{"formula": "Tb2Ti2O5S2", "sg": "I4/mmm", "case": "Mg on Tb's site, in the growth that favours it most", "xc": "r2SCAN with HSE06 band edges", "remark": "further charges may be stable", "defect formation energy at mid-gap [eV]": 1.29}